Calculated properties

We ran PBEsol on MgCuSn (space group F-43m) and found that its shear modulus is 39 GPa and its Young's modulus is 100 GPa.
When LuIrSn (space group P-62m) is calculated with r²SCAN, the shear modulus is 51 GPa and the Young's modulus is 137 GPa.
We ran r²SCAN on Cu2In2TeS3 (space group C2) and found that its shear modulus is 26 GPa and its Young's modulus is 68 GPa.
We ran r²SCAN+U on BaCu4FeLa4O13 (space group P4/m, No. 83) and found that its shear modulus is 59 GPa and its Young's modulus is 156 GPa.
We ran r²SCAN on Hf2ZrO (space group P63/mmc) and found that its shear modulus is 71 GPa and its Young's modulus is 183 GPa.
We ran r²SCAN on Sr3CaAu (space group Cm) and found that its shear modulus is 8 GPa and its Young's modulus is 21 GPa.
When ordered In0.25Ga0.75Te (space group P6_3mc, No. 186) is calculated with r²SCAN+rVV10, the shear modulus is 16 GPa and the Young's modulus is 40 GPa.
When Sc6SeS5 (space group C2/m) is calculated with r²SCAN, the shear modulus is 57 GPa and the Young's modulus is 143 GPa.
When BaGa2Se4 (space group Cccm, No. 66) is calculated with r²SCAN+rVV10, the shear modulus is 18 GPa and the Young's modulus is 46 GPa.
When GeLi2S3 (space group Cc, No. 9) is calculated with r²SCAN+rVV10, the shear modulus is 17 GPa and the Young's modulus is 45 GPa.
When FeNaO4Sn (space group Pmc2_1, No. 26) is calculated with r²SCAN+U, the shear modulus is 76 GPa and the Young's modulus is 193 GPa.
When GaNd5Te4 (space group I4/m, No. 87) is calculated with r²SCAN+rVV10, the shear modulus is 34 GPa and the Young's modulus is 86 GPa.
When Fe2(PO4)Cl (space group C2/c) is calculated with r²SCAN+U, the shear modulus is 29 GPa and the Young's modulus is 78 GPa.
As measured, FeO (cubic, Fm-3m) has a shear modulus of 46.8 GPa (single crystal, isotropic average, zero-pressure intercept of linear fit below 4.7 GPa, GHz ultrasonic interferometry). We ran r²SCAN+U on FeO (space group C2/c) and found that its shear modulus is 63 GPa and its Young's modulus is 167 GPa.
We ran PBEsol on Pt3Cu3Al2 (space group Pmmm) and found that its shear modulus is 83 GPa and its Young's modulus is 220 GPa.
We ran r²SCAN+rVV10 on CdTi2O5 (space group Cmcm) and found that its shear modulus is 51 GPa and its Young's modulus is 140 GPa.